Pca2₁ ZrO2 with 12.5% La on cation sites, compensated by vacancies on 3.12% of O sites, σ = 0, Zr28La4O62 SQS (one configuration), monodomain, direction 1 = longest axis, direction 3 = +P defined from the fluorite structure | DFT (r2SCAN) (remark: not checked against measurements; the polar phase is strongly distorted; functionals disagree widely) | piezoelectric constant e33: -0.50 C/m²
gaseous VCl2(NMe2), name: dichloro(dimethylamido)vanadium | ωB97M-V//ωB97X-D3(BJ) (remark: not checked against measurements) | adiabatic electron affinity: 2.00 eV
wurtzite ZnO [P63mc], Cu on Zn's site next to F on O's site, in its lowest form at each charge | hybrid DFT (HSE06) (remark: not checked against measurements) | change in formation energy at a hydrostatic volume change of -1.5% (charge 0): 78 meV | change in formation energy at a hydrostatic volume change of +1.5% (charge 0): -82 meV | change in formation energy at +2% biaxial strain in the (001) plane (charge 0): -182 meV | change in formation energy at -1% strain under uniaxial stress along [100] in the most favourable orientation (charge 0): 21 meV | change in formation energy at +1% strain under uniaxial stress along [100] in the most favourable orientation (charge 0): -25 meV
Cl2 on the bare aluminum (111) surface, coverage 0.91 per nm², reacted: split into 2 × Cl (on Al), 1 Cl-Cl bond opened | r2SCAN+rVV10 | shortest bond from adsorbate Cl to surface Al: 2.18 Å